Simulation summary

- Al2 Ca3 Li2 Mg2 N6 (P2_1/c): r2SCAN+rVV10 volume 11.9 Å3/atom
- Gd1 H1 O1 (F-43m): DFT-r2SCAN volume 12.9 Å3/atom
- Nb1 O4 Ru1 (P2_1/c): r2SCANh volume 10.9 Å3/atom
- C11 Hf8 W4 (P6_3/mmc), non-spin-polarized: DFT-r2SCAN volume 12.0 Å3/atom
- Cd3 Cu8 Ga1 Gd1 Ge3 Se12 Te4 (Pm): r2SCAN+rVV10 volume 24.1 Å3/atom
- Sn5Ge3O12 (R-3): DFT-r2SCAN volume 16.0 Å3/atom
- C1 La3 Sb1 (P4/mbm): DFT-r2SCAN volume 27.9 Å3/atom
- Nb4Te3Br5 (P1): r2SCAN+D4 volume 26.6 Å3/atom
- kagome CoSn: DFT-r2SCAN volume 17.1 Å3/atom
- N2 O3 Zr3 (Cmcm): DFT-r2SCAN volume 14.3 Å3/atom
- double perovskite Ca3TeO6: r2SCAN+rVV10 volume 12.8 Å3/atom
- Ag1 Al1 As2 Li2 (I-42d): r2SCAN+rVV10 volume 17.9 Å3/atom
- C14 Ge1 Hf21 Sb10 Sn3 Tl1 (R3): DFT-r2SCAN volume 20.9 Å3/atom
- Cs2 O12 Pb1 W3 (P2_13): DFT-r2SCAN volume 16.0 Å3/atom
- Li47 N1 O23 Tc1 (Pm): DFT-r2SCAN volume 8.0 Å3/atom
- Y2(O2)3 (P-1): DFT-r2SCAN volume 11.3 Å3/atom
- Ga3 In1 Te4 (P3): r2SCAN+rVV10 volume 33.0 Å3/atom
- Cs3GdLu2O6 (P63/mcm): DFT-r2SCAN volume 18.1 Å3/atom
- Ca1 Mg1 Mo2 O8 (C2/m): DFT-HSE06 volume 14.9 Å3/atom
- Zr5Pd6Sn9 (R3m): DFT-r2SCAN volume 23.1 Å3/atom
- Ge3 O8 Ti1 (P2_1/c): DFT-r2SCAN volume 9.6 Å3/atom
- BaRh5P3 (P4/nmm): DFT-r2SCAN volume 18.1 Å3/atom
- Os3 Re1 V12 (Pm-3m): DFT-PBEsol volume 13.1 Å3/atom
- Na6Ta4O13 (P21): DFT-HSE06 volume 12.0 Å3/atom